First-principles data

Crystal  Space group  System  Theory  Remark  Result
Y2Ni3AsCl  R3m  lattice parameters set to Y2Ni3PCl values  DFT (PBE)  -  electronic density of states near the Fermi level (within about 0.2 eV) 0.482 states/eV per atom
RuCoNiAl6  P3m1  -  DFT (PBEsol)  -  electronic density of states near the Fermi level (within about 0.2 eV) 0.521 states/eV per atom
ScTe2Bi3Se  R3m  -  PBE+D3(BJ)  -  electronic density of states near the Fermi level (within about 0.2 eV) 0.527 states/eV per atom
MnFePtNi  Pmmm  +3% equibiaxial strain in (010)  DFT (PBE)  not the ground state  electronic density of states near the Fermi level (within about 0.2 eV) 1.223 states/eV per atom; mean Fermi speed 2.844 10⁵ m/s; spin polarisation of the electronic states near the Fermi level 28.88 %; highest spin moment of any atom 2.776 μB
TiIn  P4/mmm  uniaxially strained by -0.75% along [100]  WC  -  electronic density of states near the Fermi level (within about 0.2 eV) 0.792 states/eV per atom; mean Fermi speed 3.692 10⁵ m/s
PdNiSi2  Pmn21  -  DFT (PBEsol)  -  electronic density of states near the Fermi level (within about 0.2 eV) 0.251 states/eV per atom
CuO  P42/mmc  -  PBE+U  -  electronic density of states near the Fermi level (within about 0.2 eV) 0.501 states/eV per atom; mean Fermi speed 3.398 10⁵ m/s
CaPd2Ge2  I4/mmm  pressure: 8 GPa  DFT (LDA)  -  electronic density of states near the Fermi level (within about 0.2 eV) 0.531 states/eV per atom
Cu6SnGe  Pmm2  uniaxially strained by +1% along [001]  DFT (LDA)  -  electronic density of states near the Fermi level (within about 0.2 eV) 0.276 states/eV per atom
Ti2SSe3  -  sheet  GFN1-xTB (tight binding)  -  electronic density of states near the Fermi level (within about 0.2 eV) 0.413 states/eV per atom
Cu2ZnSnO4  P-3m1  -1.5% biaxial strain in the (0001) plane  DFT (LDA)  -  electronic density of states near the Fermi level (within about 0.2 eV) 0.556 states/eV per atom
FeCo3  Pmm2  -2% equibiaxial strain in (010)  optB86b-vdW  -  electronic density of states near the Fermi level (within about 0.2 eV) 1.174 states/eV per atom; mean Fermi speed 2.182 10⁵ m/s; spin polarisation of the electronic states near the Fermi level -55.54 %; highest spin moment of any atom 2.367 μB
HfWC2  R-3m  -  DFT (PBE)  -  electronic density of states near the Fermi level (within about 0.2 eV) 0.282 states/eV per atom; mean Fermi speed 6.063 10⁵ m/s
CoAgCu  Imm2  pressure: 3 GPa  DFT (PBEsol)  doubtful: the average over energy may be far from the value at the Fermi level itself, and can even change the other way  electronic density of states near the Fermi level (within about 0.2 eV) 1.363 states/eV per atom
MoTaS2Te2  -  sheet  r2SCAN+rVV10  -  electronic density of states near the Fermi level (within about 0.2 eV) 0.557 states/eV per atom
GaAl3Sb4  Pmm2  -  DFT (r2SCAN)  -  electronic density of states near the Fermi level (within about 0.2 eV) 0.590 states/eV per atom
HfMoSe3Te  P3m1  -  DFT (PBE)  -  electronic density of states near the Fermi level (within about 0.2 eV) 0.394 states/eV per atom
GeSi4C5  R3m  -  WC  -  electronic density of states near the Fermi level (within about 0.2 eV) 0.172 states/eV per atom
Zr2WTiSe8  -  sheet  DFT (PBEsol)  doubtful  electronic density of states near the Fermi level (within about 0.2 eV) 0.483 states/eV per atom
Ni3AgAl4  Cmmm  -  DFT (PBE)  -  electronic density of states near the Fermi level (within about 0.2 eV) 0.341 states/eV per atom
TaRe2Mo2P5  Amm2  -  rSCAN  -  electronic density of states near the Fermi level (within about 0.2 eV) 0.476 states/eV per atom
LiCuAl2  P-3m1  -  DFT (PBEsol)  -  electronic density of states near the Fermi level (within about 0.2 eV) 0.284 states/eV per atom; mean Fermi speed 9.271 10⁵ m/s
gamma-TiH  P42/mmc  +1.2% biaxial strain in the (001) plane  DFT (PBEsol)  -  electronic density of states near the Fermi level (within about 0.2 eV) 0.578 states/eV per atom; mean Fermi speed 2.477 10⁵ m/s; strain energy 1.584 meV/atom; ⟨σ∥⟩ (tension positive) 2.246 GPa
SrHf7  Pmm2  +1.5% equibiaxial strain in (001)  BLYP  -  electronic density of states near the Fermi level (within about 0.2 eV) 0.958 states/eV per atom; strain energy 4.929 meV/atom; ⟨σ∥⟩ (tension positive) 2.132 GPa
Cu4BiAs  P4mm  -  DFT (PBEsol)  -  electronic density of states near the Fermi level (within about 0.2 eV) 0.331 states/eV per atom
Ti2PtNiSi4  Pm  -  DFT (PBEsol)  -  electronic density of states near the Fermi level (within about 0.2 eV) 0.315 states/eV per atom
Li3Cu  Pm-3m  lattice parameters set to Au3Cu values  DFT (r2SCAN)  -  electronic density of states near the Fermi level (within about 0.2 eV) 0.356 states/eV per atom; mean Fermi speed 6.747 10⁵ m/s
SiGe  P63/mmc  -  DFT (PBE)  -  electronic density of states near the Fermi level (within about 0.2 eV) 0.368 states/eV per atom; mean Fermi speed 11.33 10⁵ m/s; total-energy difference E − E_Cm 329.1 meV/atom; VRH shear modulus G 25.77 GPa; isotropic Young's modulus in the Voigt–Reuss–Hill (VRH) scheme 68.98 GPa
TiNbSi2  Cmmm  -2.4% biaxial strain in the (001) plane  DFT (PBE)  -  electronic density of states near the Fermi level (within about 0.2 eV) 0.548 states/eV per atom; strain energy 10.60 meV/atom; ⟨σ∥⟩ (tension positive) -4.430 GPa
AlNbCSi  R3m  -  DFT (PBE)  -  electronic density of states near the Fermi level (within about 0.2 eV) 0.291 states/eV per atom; mean Fermi speed 5.756 10⁵ m/s
NaYAsBr  P4/mmm  -3% equibiaxial strain in (001)  DFT (r2SCAN)  doubtful  electronic density of states near the Fermi level (within about 0.2 eV) 0.023 states/eV per atom
W4N3  I4/mmm  -  DFT (PBE)  -  electronic density of states near the Fermi level (within about 0.2 eV) 0.685 states/eV per atom